formula & space group & system & theory & E$_{coh}$ [eV atom⁻¹] & experiment \\
\hline
Hg3AsS4Cl & P63mc & - & r2SCAN meta-GGA & 2.26 & - \\
CsLu$_7$S$_{11}$ & Cmce & - & r2SCAN+rVV10 & 5.83 & - \\
Ge$_3$Sc$_5$ & P6$_3$/mcm & r²SCAN-relaxed geometry & RPA & 4.80 & - \\
cubic F$_2$Sr & - & - & r2SCAN meta-GGA & 5.42 & cohesive energy 5.28 eV per atom (heats of formation) \\
ferroelectric LiO$_3$Ta & R3c & - & r2SCAN+rVV10 & 6.68 & - \\
1T-Se$_2$Zr & P$\bar{3}$m1 & - & r2SCAN+rVV10 & 5.36 & cohesive energy 5.09 eV per atom (heats of formation) \\
hcp Mg & P6$_3$/mmc & - & r2SCAN meta-GGA & 1.71 & cohesive energy 1.52 eV per atom (hcp) \\
Cr$_2$O$_{12}$S$_3$ & R$\bar{3}$ & - & r2SCAN meta-GGA & 4.66 & - \\
A15 Cr$_3$Ga & - & - & r2SCAN meta-GGA & 3.33 & - \\
spinel-type C$_4$CdK$_2$N$_4$ & - & - & r2SCAN+rVV10 & 4.94 & - \\
La$_3$LuSe$_6$ & Pnnm & - & r2SCAN+rVV10 & 5.66 & - \\
layered perovskite Nb$_2$O$_7$Sr$_2$ & Cmc2$_1$ & - & r2SCAN+rVV10 & 6.65 & - \\
zincospiroffite (O$_8$Te$_3$Zn$_2$) & - & - & r2SCAN meta-GGA & 3.78 & - \\
jamesonite (FePb$_4$S$_{14}$Sb$_6$) & - & - & r2SCAN+rVV10 & 3.54 & - \\
Heusler GaNi$_2$Ti & Fm$\bar{3}$m & - & r2SCAN meta-GGA & 4.76 & - \\
D03 Fe3Ga & Fm-3m & - & r2SCAN meta-GGA & 4.27 & - \\